Simulation summary

Task: estimate the PBEsol result for tetragonal Cu$_4$CaP$_2$ [P4$_2$/mnm, no. 136].
Answer: D$_{calc}$ 6.12 g/cm^3, energy above the convex hull of competing phases -28 meV per atom and N(E$_F$) 0.20 per eV per atom